According to hybrid DFT (HSE06), Zn2SiGeN4 (space group Pc) (remark: doubtful: it includes the strain energy of another functional's geometry) has a ΔH_mix relative to ZnGeN2 (Pna21) and ZnSiN2 (Pna21) of 1.924 meV/atom.
According to DFT-PBEsol, Zn4Si3GeN8 (space group P1) has a ΔH_mix relative to ZnGeN2 (Pna21) and ZnSiN2 (Pna21) of 3.800 meV/atom.